DFT results

At the r2SCAN level, the (010) surface of Rb3NpO4(OH)2·H2O (P21/c) (ending in OH over RbH, from the bulk band edges) shows an electron affinity of 3.39 eV.

At the r2SCAN level, a (130)-oriented surface of hafnium zirconium nitride (HfZr5N3) (Cmmm) (outermost layer a half-occupied layer of N, subsurface HfZr2) shows a work function of 3.62 eV.

At the r²SCAN+rVV10 with HSE06 band edges level, S-site Cl in Zn4P6S18 (C2/m) (Wyckoff 8j, x = 0.08, y = 0.35, z = 0.34) shows a zero phonon line (hole capture at charge 0) of 1.49 eV, a relaxation energy (hole capture at charge 0) of 1.03 eV, a mean phonon energy (hole capture at charge 0) of 22 meV, a lower bound on the Huang Rhys factor (hole capture at charge 0) of 47.1 and a classical barrier to nonradiative capture (hole capture at charge 0) of 0.05 eV.

According to HSE06, the (01-12) surface of Ca4PdO6 (R-3c) (ending in half a plane of Ca over O, from the bulk band edges) has an ionization energy of 3.61 eV.

At the r²SCAN with HSE06 band edges level, Cu-site Mn in lanthanum copper selenide (LaCuSe2) (P21/c) (remark: further charges may be stable) shows a unpaired electrons (charge +1) of 5 and a unpaired electrons (charge 0) of 4.

According to r²SCAN with HSE06 band edges, La-site Mg in La2Se3O9 (Pnma) (remark: further charges may be stable) has a transition level above valence band (0/-1) of 1.11 eV and a transition level below conduction band (0/-1) of 3.94 eV.

At the r²SCAN+rVV10 level, a (0001)-oriented surface of barium oxide (Ba4O3) (R-3m) (outermost layer Ba, subsurface O) shows a cleavage energy of 69.3 meV/Å² and a tensile surface stress averaged over directions of 0.1 N/m.

At the r²SCAN+rVV10 with HSE06 band edges level, Hg-site Tm in magnesium mercury selenide (Mg2HgSe3) (Cc) (growth conditions most conducive to defect formation) shows a formation energy with Fermi level at valence band top (charge +1) of -0.27 eV, a formation energy with Fermi level at valence band top (charge 0) of 1.91 eV and a formation energy with Fermi level at valence band top (charge -1) of 4.37 eV.

At the r²SCAN+rVV10 with HSE06 band edges level, a native Ge interstitial in Ga2GeTe (I-42d) (remark: further charges may be stable) shows a transition level above valence band (+2/0) of 0.53 eV, a transition level below conduction band (+2/0) of 0.60 eV, a transition level above valence band (0/-2) of 0.82 eV and a transition level below conduction band (0/-2) of 0.31 eV.

According to r2SCAN, a (010)-oriented surface of potassium lithium yttrium fluoride (KLiYF5) (P21/c) (outermost layer Li, subsurface F, F, K, F, F and F, from the bulk band edges) has an ionization energy of 7.84 eV.

According to HSE06, diffusion of interstitial Ni in GeO2 (P42/mnm) (rutile, charge state +2, unpaired electrons: 2) (remark: By the program's test, r2SCAN's top is a crossing of two electronic states, and not a smooth saddle) has a migration barrier (along [0 0 1]) of 1.09 eV.

At the r²SCAN+U+rVV10 level, Ti3SeBr7 (P3) shows an exfoliation energy of 13.9 meV/Å², an exfoliation energy of 61 meV/atom, a layer step in vacuum level of 0.30 eV, a layer net moment of 3 μB per formula unit and a layer thickness between outermost nuclei of 3.08 Å.

At the r²SCAN+rVV10 level, PuHICl (R3m) shows a layer strain when freed of 0.0 %, a layer spacing in the crystal of 7.08 Å and a shortest contact between layers of 3.93 Å.

According to r²SCAN+rVV10, a (101)-oriented surface of ordered CuGa0.5Al0.5Te2 (I-42m) (outermost layer a half-occupied layer of Ga, subsurface Te, from the bulk band edges) has an electron affinity of 4.57 eV.

According to r²SCAN+rVV10, a (130)-oriented surface of AgLaBaSe2S (Cmcm) (outermost layer Ag, subsurface BaS, from the bulk band edges) has an ionization energy of 4.59 eV.

At the HSE06 level, the Sr–H complex (Sr_Hf–H_i) in ordered Hf0.5Zr0.5O2 (Pc) (modeled as an ordered alloy) (remark: the host may rearrange around Sr_Hf–H_i(+2); the host may rearrange around Sr_Hf(+1)) shows a binding energy (positive if they attract) (Sr_Hf(+1) + H_i(+1) → Sr_Hf–H_i(+2)) of 0.21 eV.

According to r²SCAN with HSE06 band edges, Ga-site vanadium in Ga2Na2GeO6 (C2/m) (growth conditions most conducive to defect formation) has a formation energy with Fermi level at valence band top (charge +2) of -3.67 eV, a formation energy with Fermi level at valence band top (charge +1) of -2.22 eV, a formation energy with Fermi level at valence band top (charge 0) of 0.41 eV and a formation energy with Fermi level at valence band top (charge -1) of 5.07 eV.

According to HSE06, a (001)-oriented surface of beta-TiLi2O3 (outermost layer a half-occupied layer of Li, subsurface 3 O, from the bulk band edges) has an electron affinity of 0.25 eV.

According to r2SCAN, an O vacancy in sinoite (Si2N2O) has a metastable transition level above valence band (+2/+1) of 0.87 eV and a metastable transition level above valence band (+1/0) of 0.43 eV.

At the r²SCAN+rVV10 level, ordered Mg0.25Hg0.5Cd0.25S (I-42m) shows a volume of 24.6 Å³/atom.

At the r2SCAN level, the (100) surface of FeV2S4 (C2/m) (ending in half a plane of Fe over S) shows a work function of 4.33 eV.

According to r2SCAN, a random alloy of Co2MnGe0.25Sn0.75 (Fm-3m) has a mixing energy of 9.5 meV/atom, an interaction parameter of 0.203 eV per shared site, a net spin moment of 1.28 μB/atom, a density of 9.12 g/cm³ and a volume above Vegard's law of 0.1 %.

According to r²SCAN+rVV10, stannite-type CdCu2GeTe4 has a states at Fermi level with spin-orbit coupling of 0.007 per eV per atom.

According to r2SCAN, a (001)-oriented surface of hafnium phosphide (Hf3P2) (Pnma) (outermost layer a half-occupied layer of P, subsurface Hf) has a work function of 3.71 eV.